Simulation summary

Task: estimate the r2SCAN molecular dynamics result for the recoil ejection of SiBr3 from the surface of Br/Si(100) at a coverage of 8.5 nm⁻² (substrate initially bare with p(2×2) buckled dimers) (individual trajectory after a 2.623 eV surface-normal kick toward the vacuum on SiBr$_{3}$ as a whole, linked to the slab by 1 Si–Si bond, its Si located 1.48 Å below the uppermost atom, 1.18 nm² cell at 0 K) (remark: may be off, as the trajectory didn't conserve energy well).
Answer: magnetisation integrated within the SiBr$_{3}$ group's atomic spheres at t = 39.58 fs 0.00 Bohr magnetons, magnetisation integrated within the SiBr$_{3}$ group's atomic spheres at t = 83.3 fs 0.00 Bohr magnetons, magnetisation integrated within the SiBr$_{3}$ group's atomic spheres at t = 146.89 fs 0.00 Bohr magnetons, magnetisation integrated within the SiBr$_{3}$ group's atomic spheres at t = 293.96 fs 0.52 Bohr magnetons and magnetisation integrated within the SiBr$_{3}$ group's atomic spheres at t = 484.74 fs 0.54 Bohr magnetons